Within HSE06, a neutral Ni vacancy in CaNi3Al2 (P6/mmm) (36-atom cell) is found to have a DOS within ~0.4 eV of EF of 0.285 states/eV per atom.
The (110) surface of Ca2Hf3O8 (C2/m) (10.9 Å film) was studied in HSE06, where its calculated smallest valence-to-conduction band gap at the same k-point equals 5.307 eV.
Within r2SCAN+SOC, a zinc atom occupying a gold lattice site in Pd₂AuGa₂ (P4/mbm) (substitution level 1/6) (remark: doubtful: it includes the strain energy of another functional's geometry) is found to have an energy of substitution of 0.06 eV.
Within HSE06+D3(BJ), a neutral antimony vacancy (site 4 of 4) in Bi₂Sb₄Te₉ (P3m1) (pure-element reservoirs, 45-atom supercell) (remark: doubtful: it includes the strain energy of another functional's geometry) is found to have an E_form of 2.47 eV.
Within TM, Sc₆TeSe (Amm2) is found to have a DOS within ~0.4 eV of EF of 1.049 states/eV per atom.
wolframite-type ScTaO4 (P2/c) was studied in CAM-B3LYP, where its E_onset (α = 10 μm⁻¹) equals 9.130 eV, its reflectivity at 589 nm equals 9.515 %, its 589 nm refractive index equals 1.892, its optical extinction coefficient at a wavelength of 589 nm equals 0.000, its 193 nm refractive index equals 2.098 and its optical extinction coefficient at a wavelength of 193 nm equals 0.000.
Within PBEsol, a 2D sheet of Pt₃S₂Te₄ is found to have a valence band maximum below the vacuum level of 4.73 eV.
a Ba₂Sr₂P₂O(100) slab (I4/mmm) (film 4.8 angstroms in thickness) was studied in LDA, where its EA equals 1.87 eV.
Within HSE12, a Ti₄VPd₃(110) slab (P4/mmm) (film 6.1 angstroms in thickness) is found to have a DOS within ~0.2 eV of EF of 0.562 states/eV per atom.
Within r2SCAN, a neutral niobium-on-vanadium antisite (next to 8 V) in NbV₅Mo₂ (I4/mmm) (pure-element reservoirs, 32-atom supercell) is found to have an E_form of 0.08 eV.
Within r2SCAN, a FrAuSe(100) slab (Cmcm) (film 14.6 angstroms in thickness) is found to have a valence band maximum below the vacuum level of 4.14 eV.
Within MACE-MPA-0 (machine-learned potential), a boron atom occupying a phosphorus lattice site (9-fold site) in Mn₃Ru₃ZnP₄ (P6̄m2) (substitution level 1/12) is found to have an energy of substitution of 1.19 eV.
Within PBEsol, a Cd₂OSe(100) slab (Cmc2₁) (film 9.3 angstroms in thickness) is found to have a valence band maximum below the vacuum level of 5.52 eV.
Within LDA, a NbWGe₄(110) slab (C2/m) (film 9.3 angstroms in thickness) is found to have a DOS within ~0.2 eV of EF of 0.548 states/eV per atom.
Within PBEsol, a neutral tellurium vacancy (site 2 of 2) in Pb₅HgTe₆ (C2/m) (calculated in a cell of 36 atoms) is found to have a calculated electronic gap between occupied and empty levels of 0.000 eV.
Within HSE06, Ir4Sb4Te3S (R3) is found to have a calculated energy gap of 1.33 eV.
Within r2SCAN, Co3NiCu2 (Pm) is found to have a DOS within ~0.4 eV of EF of 0.817 states/eV per atom, a near-EF spin polarization of -66.51 %, a Voigt–Reuss–Hill shear modulus of 70.10 GPa, a VRH-averaged elastic modulus E of 186.6 GPa, a maximum spin magnetic moment on a single atom of 1.998 μB and a Voigt-Reuss-Hill Poisson ratio ν_VRH of 0.331.
An iron atom occupying a manganese lattice site in a sheet of Mn₂CoO₆ (with 25% iron) was studied in HSE06 (remark: not the ground state), where its DOS within ~0.4 eV of EF equals 0.000 states/eV per atom, its total spin moment ms of the cell equals 13 μB and its maximum spin magnetic moment on a single atom equals 2.887 μB.
Within HISS, a Ta₅Mo₃(010) slab (C2/m) (film 4.8 angstroms in thickness) is found to have a calculated energy gap of 0.00 eV.
HfZrPt₂AlBi (I4̄) was studied in HSE06 (remark: doubtful: it includes the strain energy of another functional's geometry), where its energy of mixing ΔE_mix (reference states: Zr₂Pt₂AlBi and Hf₂Pt₂AlBi, both in space group I4̄2d) equals -0.215 meV/atom.
an In₃Ga₂P₄Sb(010) slab (Cm) (film 8.2 angstroms in thickness) was studied in TM, where its EA equals 3.95 eV.
The neutral scandium self-interstitial in Sc₅CSe₄ (I4/m) (calculated in a cell of 30 atoms) was studied in r2SCAN+rVV10, where its DOS within ~0.4 eV of EF equals 0.459 states/eV per atom.
Rh₃Ni₂Pt₂ (Cmcm) was studied in PBEsol, where its density equals 14.69 g/cc, its average nearest-neighbor distance ⟨dNN⟩ equals 2.636 Å, its lattice constant a equals 3.768 Å, its cell length b equals 26.38 Å, its c lattice constant equals 3.713 Å and its mean bond length at the Ni site for 12-fold coordination equals 2.652 Å.
Within PBEsol, a CoNi₂Te₂(010) slab (Ibam) (film 15.5 angstroms in thickness) is found to have a surface energy γ of 0.48 J m-2.